Calculated properties

Task: estimate the r²SCAN result for an In atom (bonded to 6 O; 3.59 Å from the defect) at interstitial H (charge -1; as H on metal; nearest metals Ga at 1.6 Å, Ga at 2.3 Å, In at 2.5 Å, Ga at 3.0 Å and Ga at 3.2 Å) in amorphous InGaZnO4 (cooled at 270 K/ps) (remark: not checked against measurements; a learned potential made the glass; usually not the lowest form at this charge; without the cell's charged background, about 0.2 eV higher per unit of positive charge; with the core hole its sign may differ).
Answer: initial-state contribution to the In 1s binding energy shift from the average over In atoms in the defect-free film -0.07 eV and In 1s binding energy shift without final-state effects, relative to the same atom in the absence of the defect 0.05 eV